With DFT-PBEsol, we obtain for the In₅N₃As₂(112̄0) surface [R3̄m] (d_slab = 5.2 Å) a WF of 4.12 eV.
With DFT-HSE06, we obtain for the Cu₂ZnSiS₃Se(010) surface [Cm] (d_slab = 11.1 Å) a conduction band minimum below the vacuum level of 3.63 eV.
Calculations on BaPd₂Sb₂ [P4/nmm] with mBEEF yield a mean density of states in a window of roughly ±0.4 eV centred on EF of 0.503 states/eV per atom.
Calculations on the (110) surface of Hf2Nb2CN3 [P2/m] (10.7 Å film) with HISS yield a WF of 3.74 eV.
Calculations on Hf-site Y (Y(Hf)) in Hf₂CSn [R3̄m] (1/14 substitution) with optB88-vdW yield a mean density of states in a window of roughly ±0.4 eV centred on EF of 0.415 states/eV per atom.
With AM05, we obtain for a neutral vacancy on the Ca sublattice (V(Ca)) in langasite-type Ca₃Al₃Si₂TaO₁₄ (46-atom host supercell) a total magnetic moment per cell of 1.996 μB and a largest single-site spin moment (m_max) of 0.365 μB.
With DFT-HSE06, we obtain for a (001) film of ScNiAl2 (about 13 Å thick, with Zn for the outermost Al) a WF of 4.06 eV.
Calculations on a neutral Ge antisite on the C site (Ge(C)) (site 2 of 4) in ordered Si₀.₂₅Ge₀.₇₅C [Cm] (32 atoms per supercell, pure elements as reference) with DFT-PBEsol yield an E_form of 3.74 eV.